Computed values

| Compound | Space group | System | Theory | WF [eV] |
|---|---|---|---|---|
| Fe-Pt-Pd compound Fe4Pt3Pd2 | C2/m, monoclinic | (001) slab, d_slab = 7.7 Å | BEEF-vdW | 5.04 |